Simulation summary

With r2SCAN+rVV10, we obtain for NH4(C2HO4)(C2H2O4)·2H2O [P-1] a splitting of the top two valence bands of 0.00 eV. With DFT-r2SCAN, we obtain for YCrB4 [Pbam] a closest B–B contact distance of 1.72 Å, a dNN(Cr–B) of 2.28 Å and a dNN(Y–B) of 2.62 Å. With DFT-r2SCAN, we obtain for potassium gadolinium molybdate [P-1] a first-order pressure coefficient of the electronic gap of -23.0 meV/GPa, a calculated band gap volume deformation potential of 1.16 eV, a calculated direct band gap deformation potential ∂Eg,dir/∂ln V of 1.28 eV, a logarithmic derivative of the magnetic moment with respect to volume of 0.01 and a bulk modulus under hydrostatic loading of 50.5 GPa. Calculations on Zr5IrZn4 [P4/mmm] with DFT-r2SCAN yield a shear modulus μ of 41.7 GPa, a modulus of elasticity of 113 GPa, a Poisson ratio of 0.35, a ρ of 8.28 g/cm3, a bulk modulus under hydrostatic loading of 127 GPa and a Ranganathan–Ostoja-Starzewski anisotropy index of 1.6. Calculations on Y5IrAg4 [P4/mmm] with DFT-r2SCAN yield an imaginary part of the dielectric constant due to interband transitions at 3 eV of 6.5 and an imaginary part of the dielectric constant due to interband transitions at 5 eV of 7.4. With DFT-r2SCAN, we obtain for CsBa2IO6 [R-3] a CBM effective mass of 0.63 m0. Calculations on PdPt2Ag6 [C2/m] with DFT-r2SCAN yield an avg. Im ε_inter for λ from 800 to 2500 nm of 26. With DFT-r2SCAN, we obtain for BiMg2RhO6 [R3] a mh* (ab plane) of 3.6 m0 and a hole effective mass along the c axis of 3.5 m0.